{"compound": "Al4AsGa4P7", "space_group": "P3m1", "system": "+0.5% [0001] uniaxial strain", "method": "PBEsol", "lattice constant a [Å]": 3.862, "lattice constant c [Å]": 25.57, "density [g/cm³]": 3.411, "mean distance to the nearest neighbour [Å]": 2.369, "shortest distance from P to its first shell of neighbours [Å]": 2.365, "longest distance from P to its first shell of neighbours [Å]": 2.384}
{"compound": "CuLaNi4", "space_group": "P-6m2", "method": "PBEsol", "volume [Å³ per atom]": 13.9}
{"compound": "CoFe3Mn4Pt4", "space_group": "Pmm2", "method": "PBE", "energy of formation [eV per atom]": -0.06}
{"compound": "YGaSc2Al2N6", "space_group": "C2", "system": "at 4 GPa", "method": "PBE", "theoretical smallest direct gap [eV]": 1.836}
{"compound": "tin selenide", "space_group": "P63/mmc", "method": "revPBE", "density of states within about 0.2 eV of the Fermi level [states/eV per atom]": 0.133}
{"compound": "Hg4S4SeSn2Te", "space_group": "Amm2", "method": "PBEsol", "remark": "doubtful: it includes the strain energy of another functional's geometry", "energy of formation [eV per atom]": -0.20}
{"compound": "Cs2O3RbV", "space_group": "P21/c", "method": "PBE+U", "lattice constant a [Å]": 8.335, "lattice constant b [Å]": 7.178, "lattice constant c [Å]": 11.32, "β of the conventional cell [°]": 94.80}
{"compound": "germanium selenide", "system": "sheet, under an in-plane biaxial strain of -1.5%", "method": "LDA", "ionization potential [eV]": 4.14}